Calculated properties

HSE06 on r2SCAN geometries predicts that an O atom (bonded to 3 In; 2.90 Å from the defect) at interstitial H (charge +1; as a hydroxyl; nearest metals In at 2.4 Å, In at 2.6 Å, Ga at 2.9 Å, In at 3.0 Å and Ga at 3.1 Å) in glassy InGaZnO4 (remark: such values missed their lab check; a learned potential made the glass) has a nuclear quadrupole coupling constant C_Q of ¹⁷O of 5.39 MHz.